Simulation summary

We ran r2SCAN+U on Co1 O3 Ra1 (P6₃/mmc, no. 194) and found that its electron mass (along c) is 11 m_e.
When Ga2 Ge1 Mn1 Sr1 (P4/mmm, no. 123) is calculated with DFT (r2SCAN), the colour CIELAB (L*) is 76, the colour CIELAB (a*) is 3, the colour CIELAB (b*) is -1 and the colour CIELAB (C*) is 3.